- rhombohedral WSiC2 [No. 160]: DFT (PBE) DOS within ~0.4 eV of E_F 0.417 states/eV per atom
- tetragonal WMoSi4 [No. 123], neutral silicon-on-molybdenum antisite, 24-atom cell: WC DOS within ~0.4 eV of E_F 0.275 states/eV per atom
- Hf2InC MAX phase [P63/mmc], Zn substituting for In, 1 in 8: r2SCAN+rVV10 DOS within ~0.4 eV of E_F 0.278 states/eV per atom
- hexagonal Sc6CdIn [No. 187], tungsten atom occupying a scandium lattice site (site 2 of 2), 1 in 18: DFT (PBE) (remark: doubtful: the average over energy may be far from the value at the Fermi level itself, and can even change the other way) DOS within ~0.4 eV of E_F 1.211 states/eV per atom
- hexagonal AuNiO2 [No. 194], neutral oxygen vacancy, 32-atom cell: DFT (PBEsol) (remark: doubtful) DOS within ~0.4 eV of E_F 0.492 states/eV per atom, DOS spin polarization near E_F 22.59 %, total spin magnetic moment of the cell 4.807 Bohr magnetons, largest on-site spin moment 1.093 Bohr magnetons
- AuInTe2 [R3m], As substituting for Te (next to 3 Au and 1 In), 1 in 14: r2SCAN meta-GGA (remark: doubtful) DOS within ~0.4 eV of E_F 0.147 states/eV per atom
- rhombohedral HfZr3C3N [No. 160], neutral hafnium-on-zirconium antisite (site 1 of 3), 32-atom cell: r2SCAN meta-GGA DOS within ~0.4 eV of E_F 0.163 states/eV per atom
- orthorhombic Cu2SeTe [No. 25], silver atom occupying a copper lattice site (8-fold site), 1 in 16: PBE+D3(BJ) DOS within ~0.4 eV of E_F 0.443 states/eV per atom
- Hf2TaC3 [Immm]: DFT (PBEsol) DOS within ~0.4 eV of E_F 0.227 states/eV per atom
- rhombohedral TiAl2GaO6 [No. 146]: DFT (PBEsol) (remark: doubtful) DOS within ~0.4 eV of E_F 0.343 states/eV per atom, DOS spin polarization near E_F 97.27 %
- hexagonal Ni7Sn4 [No. 187], neutral nickel-on-tin antisite (11-fold site), 33-atom cell: DFT (PBE) DOS within ~0.4 eV of E_F 0.748 states/eV per atom, DOS spin polarization near E_F -4.14 %
- tetragonal RhPtAl2 [No. 123], under -2.25% of biaxial strain in the (001) plane: DFT (PBE) DOS within ~0.4 eV of E_F 0.491 states/eV per atom
- IrRh2Al3 [C2/m]: DFT (PBEsol) (remark: doubtful) DOS within ~0.4 eV of E_F 0.283 states/eV per atom
- tetragonal ThPt2Si2 [No. 129]: DFT (PBEsol) DOS within ~0.4 eV of E_F 0.371 states/eV per atom
- trigonal Nb2W2S7Se [No. 156], neutral tungsten-on-niobium antisite (next to 6 S), 36-atom cell: PBE+D3(BJ) (remark: doubtful: the average over energy may be far from the value at the Fermi level itself, and can even change the other way) DOS within ~0.4 eV of E_F 0.326 states/eV per atom
- α-thorium: r2SCAN meta-GGA DOS within ~0.4 eV of E_F 1.228 states/eV per atom
- InBNSb [R3m], neutral N vacancy, 28-atom cell: optB88-vdW DOS within ~0.4 eV of E_F 0.152 states/eV per atom
- A15 Nb3Ga [Pm-3n], Zn substituting for Ga, 1 in 8: DFT (PBEsol) DOS within ~0.4 eV of E_F 1.245 states/eV per atom
- monoclinic Fe2CoNiB4 [No. 6], neutral iron-on-nickel antisite, 32-atom cell: r2SCAN meta-GGA (remark: doubtful) DOS within ~0.4 eV of E_F 0.489 states/eV per atom, DOS spin polarization near E_F -22.70 %, total spin magnetic moment of the cell 10.97 Bohr magnetons, largest on-site spin moment 1.815 Bohr magnetons
- orthorhombic TaWMo2P4 [No. 25], boron atom occupying a phosphorus lattice site (next to 2 Mo and 4 Ta), 25% B: TPSS DOS within ~0.4 eV of E_F 0.400 states/eV per atom
- rhombohedral Sn2CGe [No. 160], neutral germanium vacancy, 28-atom cell: r2SCAN meta-GGA DOS within ~0.4 eV of E_F 0.174 states/eV per atom
- MnFe5 [P-3m1]: DFT-LDA DOS within ~0.4 eV of E_F 1.275 states/eV per atom, DOS spin polarization near E_F 39.41 %, largest on-site spin moment 2.064 Bohr magnetons
- orthorhombic WMoRu6 [No. 38], under -4.5% of biaxial strain in the (11-20) plane: DFT (PBE) DOS within ~0.4 eV of E_F 0.926 states/eV per atom
- monoclinic TaNb2W3C5 [No. 8]: DFT-LDA DOS within ~0.4 eV of E_F 0.388 states/eV per atom
- cubic Ni3O4 [No. 227]: DFT (PBEsol) DOS within ~0.4 eV of E_F 0.683 states/eV per atom
- monoclinic Ge3Si2C [No. 8], bismuth atom occupying a germanium lattice site (next to 1 C), 1 in 18: GFN1-xTB (tight binding) DOS within ~0.4 eV of E_F 0.114 states/eV per atom
- orthorhombic Hf3ZnN [No. 63], oxygen atom occupying a nitrogen lattice site, 1 in 6: r2SCAN+rVV10 DOS within ~0.4 eV of E_F 0.537 states/eV per atom
- monoclinic Pt3PdGe2Si2 [No. 6], gallium atom occupying a silicon lattice site (8-fold site), 1 in 8: r2SCAN meta-GGA DOS within ~0.4 eV of E_F 0.241 states/eV per atom
- monoclinic TaNbSi4 [No. 3], aluminum atom occupying a silicon lattice site (site 1 of 8), 8.33% Al: DFT (PBE) DOS within ~0.4 eV of E_F 0.292 states/eV per atom
- orthorhombic W2MoSi6 [No. 69], germanium atom occupying a silicon lattice site (next to 3 Mo, 5 Si and 2 W), 1 in 18: DFT (PBEsol) DOS within ~0.4 eV of E_F 0.132 states/eV per atom
- monoclinic VW2SiGe5 [No. 8]: DFT (PBE) DOS within ~0.4 eV of E_F 0.340 states/eV per atom, excess enthalpy over a mechanical mixture of C2/m VW2Si6 and C2/m VW2Ge6 17.24 meV per atom
- hexagonal LaIrCd [No. 189]: TPSS DOS within ~0.4 eV of E_F 0.528 states/eV per atom